Simulation summary

compound	space group	case	method	remark	result
Au	Fm-3m	Sc on Au's site	optB86b-vdW on r²SCAN geometries	not checked against measurements	Sc defect formation energy (reference: elemental bulk Sc) -2.58 eV
HF-dosed fluorinated α-Al2O3(0001), 15.3 bridging F/nm² before dosing and 2.9 HF/nm² adsorbed	-	reaction HF(g) → HF(surface, split or whole), surface unit cell of 1.37 nm²	r²SCAN+rVV10	not checked against measurements; a rebuilt layer, which a real surface needn't reach	integral reaction energy at this coverage, averaged from zero coverage -0.74 eV; average reaction energy from 1.5 per nm² to this coverage -0.92 eV
Nb2N	P-31m	Au migration by the interstitial mechanism	optB86b-vdW on r²SCAN geometries	not checked against measurements; a lower, disordered structure isn't counted	migration energy in the (001) plane 1.01 eV; upper bound on the migration barrier for three-dimensional diffusion 2.40 eV; solution energy at the highest saddle point, relative to bulk Au 7.46 eV
the reaction SiH3N(CH3)2* → SiH2N(CH3)2* + H* on Ni/Si-terminated NiSi(111) precovered with 7.8 Ni per nm²	-	1.16 nm² cell	RPBE//rev-vdW-DF2	the clean surface's value is doubtful; it binds differently on the clean surface	ΔE_a,app (covered − clean), with gas-phase reference states -1.17 eV
gaseous CH2=CF	-	name: 1-fluorovinyl radical	binary-encounter-Bethe (BEB) theory on Hartree-Fock orbitals with an ωB97M-V threshold	not checked against measurements; its ionization threshold is unsure	total electron impact ionisation cross-section at 12 eV 0.163 Å²; total electron impact ionisation cross-section at 15 eV 0.592 Å²
amorphous oxide of In and Zn in the atomic ratio 2:1	-	Zn atom (bonded to 4 O; 3.85 Å from the defect) at interstitial H (charge -1; as a hydroxyl; nearest metals Zn at 2.5 Å, In at 2.5 Å, Zn at 2.5 Å, In at 2.9 Å and Zn at 3.1 Å)	r2SCAN meta-GGA	not checked against measurements; a learned potential made the glass; it may ionize in a larger cell; metals trap two of the electrons, and in HSE06 such forms are almost never as stable as charge +1; without the cell's charged background, about 0.2 eV higher per unit of positive charge; with the core hole its sign may differ	initial-state Zn 1s core-level binding energy shift relative to the Zn average in the defect-free film 0.47 eV; initial-state zinc 1s core-electron binding energy minus that of the same atom without the defect 0.06 eV
gallium nitride GaN	-	Mn substituting for Ga adjacent to Cd substituting for Ga, charge -1, spin 2, about Cs symmetry, nucleus: Ga with 4 N at 1.92 to 1.96 Å, 3.2 Å from the atom with the most spin, mean of 2 alike	DD-PBE0 on HSE06 geometries	the isotropic part lacks core polarization	A_iso(⁶⁹Ga) 13.7 MHz; anisotropic part (A∥ − a_iso)/2 of the ⁶⁹Ga hyperfine interaction 0.93 MHz
near-interfacial oxygen vacancy in the HfO2/Si(001) system	-	6.5 Å into the amorphous HfO2 from interface 1, the upper (001) face of Si against HfO2, total charge 0, reaction: the O vacancy + H2 → 2 H on its cations	r2SCAN meta-GGA	one path at one site in one model; the H2 is bound to the site; a doubtful saddle; no saddle lies above both ends; not checked against measurements	energy of the transition state with respect to the neutral site plus free H2 0.66 eV
Si-O bond breaking by the HF/H3O⁺ pair in the water-solvated Si(CH3)(OH)2-OH cluster model of a low-dielectric-constant organosilicate	-	1 M pre-complexed etchant, +3 explicit H2O, associative route	ωB97M-V/C-PCM//B3LYP-D4	this method missed its lab check	Gibbs free energy change from the separated reactants to the product complex at 25 °C -17.3 kJ/mol
amorphous In-Ga-Zn-O (In:Ga:Zn = 2:3:1)	-	O atom (neighbours Zn at 1.92 Å (which has 4 O), Ga at 1.92 Å (4 O), Ga at 1.97 Å (5 O), In at 2.28 Å (6 O)), pristine structure from quench run 6, 1 eV line broadening, absolute energy scale set by the measured peak of ZnO	LAK with a full core hole on r²SCAN geometries	such values missed their lab check; a learned potential made the glass	O K-edge absorption threshold (taken at a cross-section of 0.25 Mb) 532.95 eV; center of mass of the O K-edge XAS spectrum between 528 and 548 eV 538.75 eV; 1st peak energy in O K-XANES (of 2 peaks) 534.8 eV; E_peak (O K-edge XAS, 2nd of 2 peaks) 539.6 eV
Ge	-	substitutional S adjacent to substitutional B, experimental lattice constants, q = +1, C_3v point group	HSE06 hybrid DFT	-	average B–Ge bond length (3 bonds of the defect B, 64-site supercell, single k-point) 2.089 Å; average S–Ge bond length (3 bonds of the defect S, 64-site supercell, single k-point) 2.422 Å
the aqueous cleavage of the B-O bond of B(OH)2-OSi(OH)3 (a cluster model of borosilicate glass) by acid hydrolysis with H3O⁺	-	2 further explicit waters, etchant at 1 mol/L, associative path	PBE0-D3(BJ)/SMD//B3LYP-D4	this method missed its lab check; probably too high, as the hydronium must stay beside the bond	overall free-energy barrier ΔG‡ (25 °C, largest climb from the reactants or any earlier minimum) 62.5 kJ/mol; log10 of the reaction rate per bond in 1/s from the Eyring equation at 25 °C with 1 M etchant 1.8